Computed values

Compound  Symmetry  System  Functional  Remark  Result  measured
CSiO₄  C2, No. 5  -  PBE+U  -  CBM effective mass 0.63 mₑ  -
Ge₃SiO₈  Immm, No. 71  -  DFT (PBE)  -  maximum distance from Si to its first-shell neighbors 1.882 Å  -
beta-Ge3N4  P63/m  -0.75% biaxial strain in the (0001) plane  DFT (PBEsol)  -  static εr 10.2  Ge3N4 (amorphous): static permittivity 8 (CVD film)
Ge₂CSe₆  C222, No. 21  at 4.5 GPa  DFT (PBE)  -  maximum distance from C to its first-shell neighbors 1.979 Å; change in cell volume -11.13 %  -
copper gallium aluminum oxide (Cu₂GaAlO₄)  P2/m, No. 10  at 7.5 GPa  DFT (PBE)  doubtful  harmonic mean of the directional hole effective masses 1.043 mₑ  -
ZnSnO2  Pm  -  DFT-LDA  doubtful: it includes the strain energy of another functional's geometry  enthalpy of formation -1.32 eV atom⁻¹  -
hafnium tungsten oxide (HfWO₄)  Pc, No. 7  -  DFT (PBE)  -  average DOS within approximately ±0.4 eV of the Fermi level 0.364 states/eV per atom  -
Cd₂Zn₃Se₂Te₃  Cm, No. 8  -  revPBE  -  enthalpy of formation -0.49 eV atom⁻¹  -
Cd2SSe  Cm  +4.5% shear strain between [100] and [010]  HSE06@PBE  -  computed energy gap 1.53 eV  -
potassium iron cobalt selenide (K₂FeCoSe₄)  C2, No. 5  (001)-plane biaxial strain: +1.2%  MACE-MPA-0 (machine-learned potential)  -  volume per atom 27.3 Å³ per atom  -
CuNa₂SbI₆  P4/m, No. 83  -  PET-MAD-S 1.6 (machine-learned potential)  -  C44 7.49 GPa; VRH Poisson's ratio 0.372; polycrystalline longitudinal sound velocity 2.714 km/s; vt (polycrystal) 1.224 km/s; elastic Debye temperature θD 123.8 K  -
rutile germanium dioxide  P4₂/mnm, No. 136  -  DFT (PBE)  -  volumetric mass density 6.009 g/cm³; mean nearest-neighbour distance 1.892 Å; unit cell dimension a 4.470 Å; c 2.894 Å; mean bond length between the Ge site and its 6 nearest neighbours 1.909 Å  density 6.239 g/cm³ (tetragonal, 298 K), a = 4.39, c = 2.86 Å (rutile)